First-principles data

Experimentally, GaP (F-43m) has a smallest direct gap of 2.77 eV (298 K, spectroscopic ellipsometry). GaP was studied in PBE, where its computed direct gap E$_g$,dir equals 1.586 eV.

Within PET-OMat-S (machine-learned potential), Cd2ZnSeTe2 (Imm2) is found to have a G$_{VRH}$ of 16.74 GPa, an aggregate Young's modulus Y (VRH) of 44.09 GPa, an isotropic Poisson ratio (VRH) of 0.317, a speed of sound (longitudinal, polycrystalline) of 3.389 km/s, a transverse sound velocity v$_t$ of the polycrystalline aggregate of 1.755 km/s and a Debye temperature Θ$_D$ from the average sound velocity of 184.6 K.

Within PBEsol, substitutional Ga on the Si site (4-fold site) in CuSi$_2$Zr (P4/nmm) (on 1 of 16 sublattice sites) (remark: doubtful) is found to have a DOS near E$_F$ (about ±0.4 eV) of 0.391 states/eV per atom.

HfZr3O8 (P-4m2) was studied in PBE, where its lattice parameter a equals 3.617 Å and its c equals 10.56 Å.

Within PBEsol, the rutile O$_2$Rh(001) surface (4.6 Å thick) is found to have an average nearest-neighbour interatomic distance of 1.885 Å, a film thickness t from the outermost nuclear positions of 3.121 Å and a shortest interatomic distance of 1.867 Å.

A neutral Au vacancy in B2 AuZn (Pm-3m) (32-atom cell, Zn-rich) was studied in r2SCAN, where its E$_f$ equals 0.04 eV.

Within r2SCAN+D3(BJ), AgAu$_2$Pt$_3$ (Amm2) (remark: doubtful: it includes the strain energy of another functional's geometry) is found to have a heat of formation of 0.00 eV/atom.

A sheet of PtSTe was studied in PBEsol (remark: doubtful), where its ionization potential (IP) equals 6.22 eV.